Simulation summary

rev-vdW-DF2 with spin-orbit coupling predicts that a vdW bilayer with a WSe2 lower layer and a WSSe upper layer (inner S, central W, outer Se) stacked AbA BaB (stacking written from the bottom layer up, anion sites capitalized, lattice mismatch fully accommodated by strain) (remark: not checked against measurements) has a computed band gap of 0.69 eV.
HSE06 on r²SCAN+rVV10 geometries gives Hf0.5Zr0.5O2 (polar orthorhombic Pca2₁) doped with Mn on 3.12% of the cation sublattice and charge-balanced by vacancies on 1.56% of O sites (unstressed, a single quasi-random Zr16Hf15MnO63 supercell, uniform P reversal in which polar and spacer layers trade places) (remark: another path to the same state is lower) a computed band gap (at the transition state) of 3.50 eV.
HSE gives wurtzite Al0.83Sc0.17N with 16.7% Y on the cation sublattice (stress-free, Al32Sc8Y8N48 SQS supercell, one configuration) (remark: this method missed its lab check) a computed band gap (counting any defect levels) of 4.29 eV.
HSE06 on r²SCAN+rVV10 geometries predicts that Y-doped antipolar o-HfO2 (Pbca), Y on 6.25% of cation sites, 1.56% compensating and 1.56% uncompensated V_O as fractions of O sites (stress-free, Hf30Y2O62 SQS supercell, one configuration) (remark: not checked against measurements) has a computed band gap (counting any defect levels) of 2.29 eV.